Calculated properties

Within rVV10, arsenic substituting for selenium (As_Se) (site 2 of 3) in NiV2Se6 in C2/m (on 1 of 18 sublattice sites) is found to have a density of states N(E) averaged over approximately EF ± 0.4 eV of 0.458 states/eV per atom.

Within PBEsol+DMFT, Mn3CoSe4 in P-43m (remark: not the ground state) is found to have a maximum dynamically screened moment of a d shell in the paramagnetic state of 3.936 μB and a highest instantaneous on-site magnetic moment of the d electrons of 4.048 μB.